Calculated properties

Crystal, Symmetry, System, Functional, Remark, Result
Sc3FeGa3Sn2, P-62m, -, HSE06, doubtful: it includes the strain energy of another functional's geometry, heat of formation -0.4 eV per atom
LaZn₂GaGe, P4/nmm, "neutral Ge-site vacancy (V_Ge), 40-atom cell, from the pure elements", BLYP, doubtful: it includes the strain energy of another functional's geometry, formation energy E_f 0.4 eV
NiGeP₃, Cc, "(010)-oriented surface, 21.1 Å film", r2SCAN+rVV10, -, surface energy per unit area 1.0 J/m^2
Nb3Mo4, R-3, -, PBEsol, -, heat of formation -0.1 eV per atom
RbLiZnO₂, C2/m, "(100)-oriented surface, 14.3 Å film", PBEsol, -, electron affinity (EA) 1.2 eV
ZnSn₂, I4/mcm, "Mg incorporated on the Zn sublattice (Mg_Zn), 1 in 8", PET-OMAD-S (machine-learned potential), -, substitutional energy -0.4 eV
Ir₃Co, C2/m, "Au incorporated on the Ir sublattice (Au_Ir) (next to 3 Co and 9 Ir), 1 in 27", PET-OMat-S (machine-learned potential), -, substitutional energy 1.1 eV
BaGe₇P₁₂, R3̄, "Sb incorporated on the Ge sublattice (Sb_Ge) (6-fold site), 1 in 14", mBEEF, doubtful: it includes the strain energy of another functional's geometry, substitutional energy 0.7 eV
V₇Ge, I4/mmm, "(100)-oriented surface, 6.3 Å film", HSE06, -, calculated energy band gap 0.0 eV
Y₃Si, Pnma, -, HSE06, -, N(E) within ~0.4 eV of EF 0.851 states/eV per atom
Ti₃CrRu₄, P4/mmm, "(110)-oriented surface, 8.6 Å film", r²SCAN, -, net magnetization 0.3 Bohr magnetons per atom
MgHfPtPd, F-43m, "(110) surface, 4.6 Å film", HSE06, -, electron work function 3.9 eV
BaMn₂PAs, I4mm, "Al incorporated on the Mn sublattice (Al_Mn), 1 in 10", PBEsol, "doubtful: the cells may be in different spin or electronic states, so their differences needn't come from the stated change", N(E) within ~0.4 eV of EF 0.721 states/eV per atom
La₂Ni₃Si₂, C2/m, -, PBEsol+DMFT, -, max. long-lived d moment (PM state) 0.048 μ_B; maximum equal-time d-shell moment 1.006 μ_B; quasi-particle mass in units of the bare band mass 1.141
TaMn2B4, Immm, "(010) surface, 4.7 Å film", r²SCAN, -, electron work function 4.9 eV
Cs2CaCdI6, P-3m1, -, HSE06, -, unit-cell parameter a 8.497 angstrom; length of lattice vector c 7.421 angstrom; mass density 4.222 g/cc; avg. NN distance rNN 3.264 angstrom; shortest interatomic distance 3.015 angstrom
Mg₂PtPd, Cmmm, -, PET-OMAD-S (machine-learned potential), -, G_VRH 52.29 GPa; modulus of elasticity (Hill average) 136.1 GPa; polycrystalline Poisson's ratio ν (Hill average) 0.301
BaMg₄Pd, Pmma, "neutral Ba-site vacancy (V_Ba), 24-atom cell", r2SCAN+SOC, -, N(E) within ~0.4 eV of EF 0.547 states/eV per atom
CdBe₂HgTe₄, I4̄2m, -, vdW-DF2, -, mean atomic volume 31 Å³ per atom
NiRh2S4, I41/amd, "As substituting for S, 1 in 16", r²SCAN, -, unit-cell parameter a 6.845 angstrom; length of lattice vector c 9.690 angstrom; mean distance between the dopant and its 4 nearest neighbours 2.375 angstrom; change in cell volume per atom 0.530 %
TiMn₂O₆, P3̄1m, -, r²SCAN, not the ground state, harmonic mean of the directional hole effective masses 1.270 m_e; largest local magnetic moment (spin contribution) 2.767 μ_B
Pd3In, Pm-3m, -, LDA, -, N(E) within ~0.4 eV of EF 0.791 states/eV per atom
RbLi2AcBi2, P-3m1, -, HSE06, -, mean atomic volume 34 Å³ per atom
BaSn2Te3, C2/c, -, PBEsol, -, harmonic mean of the directional hole effective masses 0.165 m_e; G_VRH 12.86 GPa; modulus of elasticity (Hill average) 33.72 GPa; polycrystalline Poisson's ratio ν (Hill average) 0.312; longitudinal wave speed cL in a polycrystal 2.803 km/s